transition-state theory on optB88-vdW//r2SCAN+rVV10 run on methyl-functionalized amorphous SiO2 (model of SiOCH) with 2.8 Si-CH3/nm² and 1.4 OH/nm², (2,4-dimethylpentadienyl)(ethylcyclopentadienyl)ruthenium adsorbed on a full inhibitor layer of acetic acid (bound by AcOH + OH* → C2H3O2* + H2O; 0.7 per nm²), slab cell with a surface area of 1.45 nm² (remark: not checked against measurements; one patch of a glass that a learned potential made; the slab may have a lower form; with estimated vibrations) finished: log10 of the molecular desorption rate constant in s⁻¹ at 150 °C = 9.5, log10 of the molecular desorption rate constant in s⁻¹ at 250 °C = 11.3, log10 of the molecular desorption rate constant in s⁻¹ at 350 °C = 12.5